DFT results

When ordered Sn0.5GeSi1.5C (space group Cm) is calculated with TM (remark: doubtful: it includes the strain energy of another functional's geometry), the ΔE_mix vs. Pmm2 Ge3Si3C2 and Pmm2 Sn3Si3C2 is 45.93 meV per atom. When Sn5GeSi6C4 (space group Fmm2) is calculated with TM (remark: doubtful: it includes the strain energy of another functional's geometry), the ΔE_mix vs. Pmm2 Ge3Si3C2 and Pmm2 Sn3Si3C2 is 24.45 meV per atom.